First-principles data

Cu2Al3 (P-3m1), +2% uniaxial strain along [11-20] / vdW-DF-cx / electronic density of states near the Fermi level (within about 0.2 eV) 0.275 states/eV per atom / strain-induced change in total energy 2.355 meV per atom / uniaxial tensile stress (negative in compression) 2.200 GPa
SnCo<sub>3</sub>Ge<sub>2</sub> (P6/mmm) / DFT-PBEsol / electronic density of states near the Fermi level (within about 0.2 eV) 0.385 states/eV per atom / arithmetic mean of the Voigt and Reuss shear moduli 101.5 GPa / Young's modulus (Voigt–Reuss–Hill average) 254.2 GPa / C<sub>11</sub> 322.8 GPa / C<sub>12</sub> 112.8 GPa / C<sub>13</sub> 86.59 GPa
CoAlGe (P4/nmm), +1% (110) biaxial strain / DFT-PBEsol / electronic density of states near the Fermi level (within about 0.2 eV) 0.470 states/eV per atom / spin polarization near the Fermi level 23.76 % / largest single-site spin moment (m<sub>max</sub>) 0.389 Bohr magnetons / strain-induced change in total energy 2.300 meV per atom / avg. in-plane stress (+ = tension) 2.723 GPa
CoNi<sub>3</sub>Mn<sub>2</sub> (P3m1) / DFT (LDA) / electronic density of states near the Fermi level (within about 0.2 eV) 1.705 states/eV per atom / spin polarization near the Fermi level -30.20 % / largest single-site spin moment (m<sub>max</sub>) 1.622 Bohr magnetons
MoSi2-type Ti2Zn (I4/mmm) / SCAN / electronic density of states near the Fermi level (within about 0.2 eV) 0.856 states/eV per atom / mean magnitude of the group velocity on the Fermi surface 3.020 10⁵ m/s
Hf<sub>2</sub>NbSe<sub>2</sub>Te<sub>4</sub> (P3m1), uniaxially strained by +1.5% along [11-20] / DFT (LDA) / electronic density of states near the Fermi level (within about 0.2 eV) 0.405 states/eV per atom / strain-induced change in total energy 1.725 meV per atom / uniaxial tensile stress (negative in compression) 1.397 GPa
InGa<sub>3</sub>AsSb<sub>3</sub> (R3m), -3% (0001) biaxial strain / DFT-PBEsol / electronic density of states near the Fermi level (within about 0.2 eV) 0.089 states/eV per atom / strain-induced change in total energy 18.25 meV per atom / avg. in-plane stress (+ = tension) -3.515 GPa
YFe2GeSi (I4mm), -0.75% biaxial strain in the (001) plane / DFT-r2SCAN (remark: doubtful: it relaxed to a cell whose proportions differ from the given one's by over 8%) / electronic density of states near the Fermi level (within about 0.2 eV) 0.301 states/eV per atom / spin polarization near the Fermi level 8.47 % / largest single-site spin moment (m<sub>max</sub>) 2.701 Bohr magnetons / strain-induced change in total energy 1.379 meV per atom / avg. in-plane stress (+ = tension) -1.837 GPa
Sc2HfO (Cmmm) / BEEF-vdW / electronic density of states near the Fermi level (within about 0.2 eV) 0.862 states/eV per atom / mean magnitude of the group velocity on the Fermi surface 2.979 10⁵ m/s
HfSn<sub>2</sub> (Cmcm), -0.75% (001) biaxial strain / DFT (LDA) / electronic density of states near the Fermi level (within about 0.2 eV) 0.377 states/eV per atom
PtGaSi (P4/nmm) / MS2 / electronic density of states near the Fermi level (within about 0.2 eV) 0.327 states/eV per atom
SiSn (R-3m) / mTASK / electronic density of states near the Fermi level (within about 0.2 eV) 0.133 states/eV per atom